{"compound": "Pb4TeS3", "space_group": "Pm-3m", "method": "DFT (LDA)", "remark": "doubtful: the cell and its end members may not have kept one structure", "ΔE_mix vs. Fm-3m PbTe and Fm-3m PbS [meV/atom]": 72.67}